DFT results

Task: estimate the PET-OMAD-S (machine-learned potential) result for Ta2Nb2CN (space group P3m1, No. 156).
Answer: single-crystal elastic constant C44 60.01 GPa, Poisson's ratio νH in the Hill approximation 0.337, aggregate compressional wave velocity VP 5.352 km s⁻¹, polycrystalline transverse sound velocity 2.653 km s⁻¹ and θD from the mean sound velocity 372.6 K

Task: estimate the HSEsol result for InAl4AsSb4 (space group I-4, No. 82) (under 1 GPa).
Answer: calculated minimum direct band gap 1.933 eV and hole effective mass mh* harmonically averaged over directions 0.196 m_e

Task: estimate the SevenNet-l3i5 (machine-learned potential) result for ordered Mg0.5Cd0.5O (space group P4/nmm, No. 129) (remark: without LO-TO splitting).
Answer: maximum zone-center phonon frequency (no LO-TO splitting) 545 cm-1

Q: What does r2SCAN give for CrP2 (space group P6_3/mmc, No. 194)?
A: The cell volume per atom is 14.4 Å³ per atom.

Q: What does PBEsol give for Zn8Se5STe2 (space group F222)?
A: The DOS within ~0.4 eV of EF is 0.319 states/eV per atom.

Q: What does r2SCAN+D3(BJ) give for MoW2S8 (space group P-3m1) (remark: doubtful: it relaxed to a cell whose proportions differ from the given one's by over 8%)?
A: The cell volume per atom is 23.2 Å³ per atom.

Q: What does MACE-MPA-0 (machine-learned potential) give for NaTbO2 (space group R-3m, No. 166)?
A: The shear modulus (VRH average) is 51.94 GPa, the Young's modulus (Voigt–Reuss–Hill average) is 128.4 GPa, the single-crystal elastic constant C11 is 206.5 GPa, the single-crystal elastic constant C12 is 53.62 GPa, the single-crystal elastic constant C13 is 30.66 GPa and the single-crystal elastic constant C33 is 119.7 GPa.

Task: estimate the r2SCAN result for Mg3CdHf4Co6 (space group Pm).
Answer: calculated density 9.289 g/cm^3, mean nearest-neighbour distance 2.598 Å, lattice parameter a 7.329 Å, b-axis length 4.336 Å, lattice constant c 7.502 Å and β (conventional cell) 110.0 °